DFT results

| formula | space group | theory | remark | MgZnO₂–CdZnO₂ mixing energy (P4̄m2 endmembers as reference) [meV atom⁻¹] |
|---|---|---|---|---|
| Mg₂CdZn₃O₆ | C2 | r2SCAN+D3(BJ)-ATM | doubtful: it includes the strain energy of another functional's geometry | 2.578 |